SrCaZnBi2 [Cmc21], electrons
functional: HSE06+SOC
maximum power factor divided by relaxation time at 300 K: 2.6 ×10¹⁰ W/(m K² s)
maximum power factor divided by relaxation time at 600 K: 9.0 ×10¹⁰ W/(m K² s)
maximum power factor divided by relaxation time at 900 K: 17 ×10¹⁰ W/(m K² s)

Na₂ThF₆ [P321], p-type transport
functional: r2SCAN+SOC
remark: The holes are so heavy that they may hop rather than move in bands, which the calculation assumes
maximum power factor divided by relaxation time at 300 K: 16 ×10¹⁰ W/(m K² s)
maximum power factor divided by relaxation time at 600 K: 20 ×10¹⁰ W/(m K² s)
maximum power factor divided by relaxation time at 900 K: 19 ×10¹⁰ W/(m K² s)